orthorhombic Zn2SiS4 (C2221) was studied in HSE06, where its calculated minimum direct band gap equals 3.76 eV. Within HSE06, NiAs-type magnesium sulfide is found to have a calculated minimum direct band gap of 4.69 eV, a density ρ of 2.66 g cm⁻³ and a formation energy ΔE_cp relative to the most competing phases of 28 meV/atom. When MgS (cubic, Fm-3m) is measured, the density is 2.68 g/cm³ (298 K). Bi3AlO6 (Cmc21) was studied in r2SCANh, where its calculated minimum direct band gap equals 4.11 eV, its calculated E_gap with SO coupling equals 3.22 eV, its density ρ equals 8.22 g cm⁻³ and its formation energy ΔE_cp relative to the most competing phases equals 95 meV/atom. tetragonal AgThAsO (P4/nmm) was studied in r2SCANh, where its calculated minimum direct band gap equals 0.89 eV, its density ρ equals 9.77 g cm⁻³ and its formation energy ΔE_cp relative to the most competing phases equals -26 meV/atom. Within r2SCAN, CrAsO4 (Pnma) is found to have a calculated minimum direct band gap of 2.44 eV. Within HSE06, orthorhombic TiPbTl2O4 (Pmn21) is found to have a calculated minimum direct band gap of 3.38 eV, a calculated E_gap with SO coupling of 2.45 eV, a density ρ of 7.25 g cm⁻³ and a formation energy ΔE_cp relative to the most competing phases of 81 meV/atom. half-Heusler IrTaGe was studied in HSE06, where its calculated minimum direct band gap equals 2.48 eV. Within HSE06, tetragonal Cu4Ca3BaN4 (P-42m) is found to have a calculated minimum direct band gap of 0.90 eV and a calculated E_gap with SO coupling of 0.89 eV. Within HSE06, trigonal Mg32TeSe25S6 (P3m1) is found to have a calculated minimum direct band gap of 3.69 eV. orthorhombic AlBeF5 (Pnma) was studied in HSE06, where its calculated minimum direct band gap equals 10.70 eV. Within HSE06, orthorhombic TcSrO3 is found to have a calculated minimum direct band gap of 2.72 eV, a density ρ of 6.32 g cm⁻³ and a formation energy ΔE_cp relative to the most competing phases of -56 meV/atom. Within HSE06, monoclinic LaScB2O6 (P21/m) is found to have a calculated minimum direct band gap of 6.00 eV.